Simulation summary

Crystal & Case & Method & Remark & Ground-state q$_{Bader}$(Hf) [e] & Bader charge of Hf with the core hole (hole charge included) [e] \\
\hline
hydroxylated monoclinic HfO2(-111), with 2.3 terminal OH and 2.3 bridging OH per nm² & surface Hf atom (bonded to 6 O, and to Cl of the adsorbate; 1.5 Å below the adsorbate-free surface's top heavy atom) beside reacted HCl (split into Cl (on Hf) and H (on O)), coverage 0.76 per nm² & r2SCAN on r2SCAN+rVV10 geometries & other products may be lower & 2.64 & 2.75 \\